crystal; space group; system; measured; theory; remark; result
Co1 Fe1 Li2 O4; R3̄m, #166; -; -; GGA-PBEsol; -; highest spin moment of any atom 0.869 Bohr magnetons
ordered In₀.₇₅Al₀.₂₅As; R3m, #160; Si dopant on an As site (Si_As) (site 2 of 4), 6.25% Si; -; GGA-PBEsol; -; calculated electronic gap between occupied and empty levels 0.000 eV
Co (cobalt); Fd3̄m, #227; (001) face, 6.0 Å film; Co (Fm-3m): mean surface energy = 2.282 J/m² (high temperature, near melting point); MACE-MPA-0 (machine-learned potential); -; surface energy σ 2.40 J/m2
Cu1 Mg2 O4 Zn1; Pmmm, #47; -; -; GGA-PBEsol; -; heat of formation -1.83 eV/atom
InAlSe2; -; sheet; -; GGA-PBE; doubtful; E_vac − E_CBM 4.41 eV
α-beryllium sulfate; -; neutral F interstitial (Fᵢ), 30-atom cell, from the pure elements; -; PBEsol+D3; doubtful: it includes the strain energy of another functional's geometry; energy of formation 0.52 eV
B2 Co1 Mn1; I4̄m2, #119; neutral antisite Co on the Mn sublattice (Co_Mn), 32-atom cell; -; GGA-PBEsol; -; "average outward relaxation of the first-neighbor shell around the defect 0.002 Å; maximum atomic displacement in the host lattice 0.018 Å"
cubic perovskite RbZnF3; Pm-3m; -; -; GGA-PBE; -; "calculated maximum bandgap in the neighbourhood of the Fermi energy 3.696 eV; calculated electronic gap between occupied and empty levels 3.696 eV"